Simulation summary

crystal, space group, system, theory, remark, result
AuCu3-type ScIn3(111) surface, "Pm-3m, cubic", d_slab = 5.1 Å, PBE, doubtful: it includes the strain energy of another functional's geometry, surface formation energy 0.65 J/m2
CuAu-ordered Al0.5Ga0.5N, -, -, HSE06@PBE, -, calculated maximum gap around the Fermi energy 4.178 eV; calculated energy of the lowest unoccupied state relative to the highest occupied state 4.178 eV